{"formula": "ceria (CeO2)", "sg": "Fm-3m", "case": "substitutional Zn on the Ce site (Zn(Ce))", "xc": "DD-RSH-CAM", "nearest-neighbour Zn–O distance, charge state +1 [Å]": 2.02, "displacement of Zn from the lattice site in charge state +1 [Å]": 0.77, "nearest-neighbour Zn–O distance, charge state 0 [Å]": 2.03, "displacement of Zn from the lattice site in charge state 0 [Å]": 0.58, "nearest-neighbour Zn–O distance, charge state -2 [Å]": 2.07, "displacement of Zn from the lattice site in charge state -2 [Å]": 0.67}
{"formula": "Cu2O", "sg": "Pn-3m", "case": "Zn on Cu's site", "xc": "HSE", "nearest-neighbour Zn–O distance, charge state +1 [Å]": 1.85, "displacement of Zn from the lattice site in charge state +1 [Å]": 0.20, "nearest-neighbour Zn–O distance, charge state 0 [Å]": 1.95, "displacement of Zn from the lattice site in charge state 0 [Å]": 0.62, "nearest-neighbour Zn–O distance, charge state -1 [Å]": 2.02, "displacement of Zn from the lattice site in charge state -1 [Å]": 0.62}
{"formula": "HfSiO4", "sg": "I41/amd", "case": "interstitial Zn", "xc": "DD-RSH-CAM", "remark": "this charge state isn't settled", "nearest-neighbour Zn–O distance, charge state +2 [Å]": 1.89, "nearest-neighbour Zn–O distance, charge state 0 [Å]": 1.82, "nearest-neighbour Zn–O distance, charge state -2 [Å]": 1.88, "nearest-neighbour Zn–O distance, charge state -4 [Å]": 1.87}
{"formula": "wurtzite BeO", "sg": "P6_3mc", "case": "substitutional Zn on the Be site (Zn(Be))", "xc": "DD-RSH-CAM", "nearest-neighbour Zn–O distance, charge state +2 [Å]": 1.80, "displacement of Zn from the lattice site in charge state +2 [Å]": 0.19, "nearest-neighbour Zn–O distance, charge state +1 [Å]": 1.84, "displacement of Zn from the lattice site in charge state +1 [Å]": 0.19, "nearest-neighbour Zn–O distance, charge state 0 [Å]": 1.88, "displacement of Zn from the lattice site in charge state 0 [Å]": 0.01}
{"formula": "B-Ta2O5", "case": "substitutional Zn on the Ta site (Zn(Ta))", "xc": "HSE", "nearest-neighbour Zn–O distance, charge state -3 [Å]": 1.95, "displacement of Zn from the lattice site in charge state -3 [Å]": 0.04}
{"formula": "TiZrPb2O6", "sg": "R3m", "case": "substitutional Zn on the Pb site (Zn(Pb)), on the 3a site with 9 O neighbours at a mean 2.77 Å", "xc": "DD-RSH-CAM", "remark": "this charge state isn't settled", "nearest-neighbour Zn–O distance, charge state +2 [Å]": 2.02, "displacement of Zn from the lattice site in charge state +2 [Å]": 0.68, "nearest-neighbour Zn–O distance, charge state 0 [Å]": 2.00, "displacement of Zn from the lattice site in charge state 0 [Å]": 1.24, "nearest-neighbour Zn–O distance, charge state -2 [Å]": 2.82, "displacement of Zn from the lattice site in charge state -2 [Å]": 0.28}
{"formula": "ordered Hf0.5Zr0.5O2", "sg": "Cmmm", "case": "substitutional Zn on the Hf site (Zn(Hf))", "xc": "DD-RSH-CAM", "remark": "this charge state isn't settled", "nearest-neighbour Zn–O distance, charge state +1 [Å]": 1.91, "displacement of Zn from the lattice site in charge state +1 [Å]": 0.56, "nearest-neighbour Zn–O distance, charge state -1 [Å]": 2.08, "displacement of Zn from the lattice site in charge state -1 [Å]": 0.14, "nearest-neighbour Zn–O distance, charge state -2 [Å]": 2.13, "displacement of Zn from the lattice site in charge state -2 [Å]": 0.01}
{"formula": "cubic Sc2O3", "sg": "Ia-3", "case": "interstitial Zn", "xc": "DD-RSH-CAM", "nearest-neighbour Zn–O distance, charge state +2 [Å]": 2.07, "nearest-neighbour Zn–O distance, charge state 0 [Å]": 2.03, "nearest-neighbour Zn–O distance, charge state -1 [Å]": 1.91, "nearest-neighbour Zn–O distance, charge state -2 [Å]": 1.93}
{"formula": "tetragonal TiBaO3", "case": "substitutional Zn on the Ti site (Zn(Ti))", "xc": "r²SCAN", "remark": "the perfect host is probably unstable at 0 K", "nearest-neighbour Zn–O distance, charge state 0 [Å]": 1.90, "displacement of Zn from the lattice site in charge state 0 [Å]": 0.36, "nearest-neighbour Zn–O distance, charge state -1 [Å]": 2.06, "displacement of Zn from the lattice site in charge state -1 [Å]": 0.06}
{"formula": "anatase TiO2", "case": "substitutional Zn on the Ti site (Zn(Ti))", "xc": "DD-RSH-CAM", "remark": "this charge state isn't settled", "nearest-neighbour Zn–O distance, charge state +4 [Å]": 1.87, "displacement of Zn from the lattice site in charge state +4 [Å]": 0.40, "nearest-neighbour Zn–O distance, charge state +3 [Å]": 1.83, "displacement of Zn from the lattice site in charge state +3 [Å]": 0.62, "nearest-neighbour Zn–O distance, charge state +1 [Å]": 1.87, "displacement of Zn from the lattice site in charge state +1 [Å]": 0.57}
{"formula": "rhombohedral YOF", "sg": "R-3m", "case": "Zn on Y's site", "xc": "r²SCAN", "nearest-neighbour Zn–O distance, charge state +1 [Å]": 2.00, "displacement of Zn from the lattice site in charge state +1 [Å]": 0.50, "nearest-neighbour Zn–O distance, charge state -1 [Å]": 2.03, "displacement of Zn from the lattice site in charge state -1 [Å]": 0.46}
{"formula": "bixbyite In2O3", "sg": "Ia-3", "case": "Zn on In's site, on the 24d site with 6 O neighbours at a mean 2.19 Å", "xc": "HSE", "nearest-neighbour Zn–O distance, charge state +2 [Å]": 1.98, "displacement of Zn from the lattice site in charge state +2 [Å]": 0.43, "nearest-neighbour Zn–O distance, charge state +1 [Å]": 2.06, "displacement of Zn from the lattice site in charge state +1 [Å]": 0.27, "nearest-neighbour Zn–O distance, charge state -1 [Å]": 2.09, "displacement of Zn from the lattice site in charge state -1 [Å]": 0.03}